Simulation summary

| Crystal | Symmetry | System | Functional | Remark | Result |
|---|---|---|---|---|---|
| TiAl | P-6m2, hexagonal | - | PBE | - | net magnetization 0.02 μ_B/atom |
| Ti2TaWCo8 | R3m, rhombohedral | - | EAM (force field) | - | lowest optical phonon frequency at Γ (imaginary shown as negative) 58.25 cm⁻¹ |
| CaZnFe4O8 | R3m | - | PBE+U | - | largest atomic spin magnetic moment 4.094 μ_B |
| SrV3O6 | R3m | - | PBE+U | - | a-axis length 11.56 Å; length of lattice vector c 2.866 Å |
| FeSi-type RuSi | - | -3% uniaxial strain parallel to [111] | PET-OMat-S (machine-learned potential) | - | strain energy 11.60 meV atom⁻¹; longitudinal stress in uniaxial tension (+) or compression (−) -9.568 GPa |
| Co3Pt2Ni3 | Pm, monoclinic | - | LAK | - | net magnetization 1.07 μ_B/atom |
| Hf3CN | R3m, rhombohedral | - | SCAN | doubtful: it includes the strain energy of another functional's geometry | enthalpy of formation -1.29 eV atom⁻¹ |
| Pb3SnSe4 | P4/mmm | +1.6% uniaxial strain along [110] | PET-OMat-S (machine-learned potential) | - | strain energy 2.275 meV atom⁻¹; longitudinal stress in uniaxial tension (+) or compression (−) 1.507 GPa |